We ran r²SCAN on the Ti-Mo-Ga compound TiMo2Ga (#40) and found that its electrons per atom (filled shells, Ti 3d) is 2.9, its band centre from the Fermi level (filled shells, Ti 3d) is -1.58 eV, its electrons per atom (filled shells, Mo 4d) is 5.3, its band centre from the Fermi level (filled shells, Mo 4d) is -2.07 eV, its electrons per atom (filled shells, Ga 4s) is 1.1 and its band centre from the Fermi level (filled shells, Ga 4s) is -7.21 eV.